{"formula": "In3Al4P2As5", "sg": "P1", "case": "Se-for-P substitution (site 2 of 2), 1 out of 4", "xc": "HSE06", "calculated maximum gap around the Fermi energy [eV]": 1.706, "calculated HOMO-LUMO gap [eV]": 0.000}